Simulation summary

With r2SCAN+rVV10, we obtain for hexagonal Bi₂FeY₆ [P-62m] a maximum local magnetic moment of 2.76 μ_B, a magnetization of 0.01 T, an abs(P(EF)) of 32 % and a min(E_non-FM) − EFM of 7 meV per magnetic atom. With r2SCAN+rVV10, we obtain for tetragonal BiPb₂O₂I₃ [P4mm] a magnetization M of 0.00 μ_B/atom. Calculations on triclinic MnTlF₄ [P-1] with r2SCAN+U+rVV10 yield a formation enthalpy of -2.50 eV/atom. Calculations on CeTiS2 [P-3m1] with DFT (PBE) yield a magnetization M of 0.00 μ_B/atom. Calculations on GdZrN2 [R-3m] with DFT (PBE) yield a D_calc of 8.49 g/cc, an energy relative to the most stable decomposition products of -42 meV per atom, an energy of cohesion of 6.80 eV/atom and a DOS(EF) of 0.30 per eV per atom. Calculations on tetragonal AgFrAt₂ [I4/mcm] with r2SCAN+rVV10 yield a magnetization M of 0.00 μ_B/atom. Calculations on RbSnICl2 [Pnma] with r2SCAN+rVV10 yield a cell volume per atom of 36.0 Å^3/atom. With r2SCAN meta-GGA, we obtain for rhombohedral YB₂C [R-3m] a cell volume per atom of 11.3 Å^3/atom. With r2SCAN meta-GGA, we obtain for tetragonal AlInS₂ [I4/mcm] (remark: the crystal is unstable) a ΔE_rxn for S(s) loss of 1.23 eV per S atom. Calculations on hexagonal Be₂LiNaAs₂ [P6₃/mmc] with r2SCAN meta-GGA yield a magnetization M of 0.00 μ_B/atom. With r2SCAN meta-GGA, we obtain for monoclinic Cu₅LuS₄ [P2/c] a formation enthalpy of -0.72 eV/atom. Calculations on Ba2Ag2ZnO2Se2 [Cmce] with r2SCAN+rVV10 yield a magnetization M of 0.00 μ_B/atom. Calculations on hexagonal molybdenum ditelluride with r2SCAN with spin-orbit coupling yield a r²SCAN spin-splitting energy ΔE at the VBM of 0.000 meV, a r2SCAN Rashba coefficient αR at the valence band maximum of 0.00 eV Å, a r2SCAN spin splitting at the conduction band minimum of 0.000 meV, a Rashba parameter at the conduction band minimum (r2SCAN) of 0.00 eV Å and a ΔE_valley (VBM, r2SCAN) of 0.000 meV. Calculations on orthorhombic CePO₄ (cerium(III) phosphate) [Cmcm] with r2SCAN+U (remark: the magnetic order is undecided) yield a magnetization M of 0.17 μ_B/atom. With r2SCAN meta-GGA, we obtain for Pt3Bi2S2 [I213] a D_calc of 11.56 g/cc, an energy relative to the most stable decomposition products of 50 meV per atom, an energy of cohesion of 4.31 eV/atom and a DOS(EF) of 0.19 per eV per atom. With r2SCAN+rVV10, we obtain for monoclinic PaTl₃Se₄ [P2/c] a D_calc of 7.75 g/cc, an energy relative to the most stable decomposition products of -43 meV per atom and an energy of cohesion of 4.05 eV/atom.